Computed values

When molecular H₂ at an interstitial site in a-In₂O₃ (mean of void-adjacent sites) is calculated with DD-PBE0 (remark: a learned potential made the glass; not checked against measurements), the minimum Ea for one intersite jump of H₂ (q = 0) is 0.69 eV.